Computed values

EAM (force field) predicts that PtCo3 (Pm-3m) has a minimum optical phonon frequency ω_min at the Γ point (imaginary modes negative) of 150.4 cm^-1.
LDA predicts that Sc3As2 (R-3m, #166) has a minimum optical phonon frequency ω_min at the Γ point (imaginary modes negative) of 103.7 cm^-1.
PBEsol predicts that SrAl2C2 (P-3m1, #164) ((0001)-plane biaxial strain: +1%) has a minimum optical phonon frequency ω_min at the Γ point (imaginary modes negative) of 143.8 cm^-1, a Tr(κL)/3 at room temperature of 18.04 W/mK, a lattice thermal conductivity perpendicular to the c axis at room temperature of 20.81 W/mK, a c-axis phonon thermal conductivity κph at room temperature of 12.51 W/mK and an isotropic average of the lattice thermal conductivity tensor at room temperature in the absence of isotopic disorder of 18.19 W/mK.
PBEsol predicts that InTaO4 (Cmmm) (+3% shear strain between [010] and [100]) has a minimum optical phonon frequency ω_min at the Γ point (imaginary modes negative) of 38.92 cm^-1, an average ε∞ of 5.062 and a static refractive index n(0) averaged over directions of 2.250.